[r²SCAN+rVV10] Sc-doped polar orthorhombic Hf0.5Zr0.5O2 (Pca2₁) with Sc on 6.25% of cation sites and charge-compensating vacancies on 1.56% of O sites, (111) film, equibiaxial strain 0%, one SQS realization, cell contents Hf15Zr15Sc2O63: mean Sc charge state from Bader partitioning, positive for electron loss = 2.12 e, mean Hf charge state from Bader partitioning, positive for electron loss = 2.73 e, mean Zr charge state from Bader partitioning, positive for electron loss = 2.69 e, mean O charge state from Bader partitioning, positive for electron loss = -1.36 e
[HSE06 on r²SCAN+rVV10 geometries] B-doped wurtzite Al0.67Sc0.33N with B on 16.7% of cation sites, (0001) film, -3% biaxial strain, one Al24Sc16B8N48 SQS, lowest-barrier unconstrained switching path found, 48 f.u.: theoretical band gap (at the transition state) = 3.4 eV
[DFT (r2SCAN)] InGaZnO4 (amorphous), Ga atom (bonded to 4 O; 3.70 Å from the defect) at an O vacancy (charge +2; the missing O was bonded to 3 In and 1 Ga; nearest metals In at 2.2 Å, Ga at 2.2 Å, In at 2.4 Å, In at 2.9 Å and Zn at 3.5 Å) (remark: such values missed their lab check; a learned potential made the glass): ⁷¹Ga QCC (C_Q) = -13.7 MHz, electric-field-gradient (EFG) asymmetry η = 0.65
[transition-state theory on rev-vdW-DF2//r²SCAN+rVV10] amorphous SiO2 with 4.1 OH per nm², reaction [C5H13O2Si]* + Mo(CO)6 → [C5H13O2Si]Mo(CO)5* + CO at a full inhibitor layer of trimethoxy(propyl)silane (bound by Si(nPr)(OMe)3 + H* → SiC5H13O2* + CH4O; 2.8 per nm²), less one molecule per cell,, 1.45 nm² cell, gas at 10 Pa (remark: not checked against measurements; one patch of a glass that a learned potential made; the slab has a lower form; with estimated vibrations): common logarithm of the net per-site reaction rate in s⁻¹ at 150 °C, competition from other reactions ignored = -13.4, common logarithm of the net per-site reaction rate in s⁻¹ at 250 °C, competition from other reactions ignored = -11.0, common logarithm of the net per-site reaction rate in s⁻¹ at 350 °C, competition from other reactions ignored = -9.4